DFT results

Crystal, System, Method, Remark, Result
amorphous Si3N4 bearing fluorine and NH in a rearranged geometry, "one impact of a neutral 15 eV Ar atom, normal incidence, b(H) = 1.77 Å and b(N) = 1.30 Å, with H 0.7 Å above the top and N at it, T_s = 0 K, depth counted from the highest atom of the host, positive below", r2SCAN molecular dynamics, "one trajectory, not a mean; a learned potential made the glass", depth of the impinging particle after 1.3 fs of simulation time -3.14 Å; depth of the impinging particle after 8.8 fs of simulation time -2.50 Å; depth of the impinging particle after 16.3 fs of simulation time -1.87 Å; depth of the impinging particle after 25.3 fs of simulation time -1.19 Å; depth of the impinging particle after 35.8 fs of simulation time -0.59 Å; depth of the impinging particle after 40.3 fs of simulation time -0.42 Å
Si(100)-(2×1) surface with all dimers doubly occupied by Br (one per dimer atom), "one impact of a neutral 25 eV Kr atom, normal incidence, b(Br) = 0.93 Å and b(Si) = 0.70 Å, with Br 2.1 Å above the top and Si at it, T_s = 0 K, depth counted from the highest atom of the host, positive below", r2SCAN molecular dynamics, "one trajectory, not a mean", depth of the impinging particle after 1.3 fs of simulation time -6.00 Å; depth of the impinging particle after 9.8 fs of simulation time -5.35 Å; depth of the impinging particle after 18.4 fs of simulation time -4.70 Å; depth of the impinging particle after 27.3 fs of simulation time -4.06 Å; depth of the impinging particle after 37.7 fs of simulation time -3.44 Å; depth of the impinging particle after 53.6 fs of simulation time -2.95 Å
pristine amorphous InGaZnO4 surface, "one impact of a neutral 5 eV H atom, normally incident, aim offset 0.1 Å from the highest In atom, line passing O (at the top) at 1.69 Å and In (1.2 Å below the top) at 0.10 Å, slab 0 K, depth origin at the host's highest atom, increasing downward, negative above", r2SCAN molecular dynamics, "one trajectory, not a mean; a learned potential made the glass", depth of the impinging particle after 0.3 fs of simulation time -2.31 Å; depth of the impinging particle after 2.3 fs of simulation time -1.68 Å; depth of the impinging particle after 4.3 fs of simulation time -1.05 Å; depth of the impinging particle after 6.4 fs of simulation time -0.42 Å; depth of the impinging particle after 8.6 fs of simulation time 0.01 Å; depth of the impinging particle after 10.2 fs of simulation time -0.21 Å
bare W(110) surface, "one impact of a neutral 75 eV Ar atom, normal incidence, aimed 0.1 Å from the topmost W atom, impact parameters 0.10 Å to top-layer W and 1.48 Å to W lying 2.1 Å below the top, slab temperature 0 K, depth measured from the topmost host atom (negative above it)", r2SCAN molecular dynamics, "one trajectory, not a mean", depth of the impinging particle after 21.7 fs of simulation time -1.30 Å; depth of the impinging particle after 27.2 fs of simulation time -1.95 Å; depth of the impinging particle after 32.3 fs of simulation time -2.58 Å; depth of the impinging particle after 37.3 fs of simulation time -3.21 Å; depth of the impinging particle after 42.3 fs of simulation time -3.85 Å